Calculated properties

compound & functional & shortest film–substrate distance [angstrom] & interface dipole potential step ΔV [eV] \\
\hline
TiRu(111) (Pm3̄m) on top of Ho₂O₂Se(0001) (P3̄m1) & r2SCAN+rVV10 & 2.15 & 1.09 \\
Cs(100) (Im3̄m) on top of MgO(100) (Fm3̄m) & r2SCAN+rVV10 & 3.31 & 0.288 \\
Al(111) (Fm3̄m) on top of InF₃(0001) (R3̄c) & r2SCAN+rVV10 & 1.77 & -0.789 \\
Ti₅Se₄(100) (I4/m) on top of SiGe(110) (F4̄3m) & r2SCAN+rVV10 & 2.39 & -1.49 \\
MoC(101̄0) (P6̄m2) on top of ZnS(110) (F4̄3m) & r2SCAN+rVV10 & 1.80 & 1.33 \\
Tm(0001) (P6₃/mmc) on top of CsF(100) (Fm3̄m) & r2SCAN+rVV10 & 2.13 & 3.19 \\
LuPd(100) (Pm3̄m) on top of NaF(100) (Fm3̄m) & r2SCAN+rVV10 & 2.60 & 1.36 \\
Ti₅Si₃(0001) (P6₃/mcm) on top of PbSe(111) (Fm3̄m) & r2SCAN+rVV10 & 2.44 & -0.00492 \\
Pd₄Se(100) (P4̄2₁c) on top of SnO₂(100) (P4₂/mnm) & r2SCAN+rVV10 & 2.05 & -1.65 \\
P-3m1 Ti2O(0001) on F-43m BN(110) & r2SCAN+rVV10 & 1.95 & -0.698 \\
Pnma Nb2C(100) on P-31m Li2ZrF6(10-10) & r2SCAN+rVV10 & 2.14 & 0.622 \\
LuS(100) (Fm3̄m) on top of SrTiO₃(100) (Pm3̄m) & r2SCAN+rVV10 & 2.33 & -1.49 \\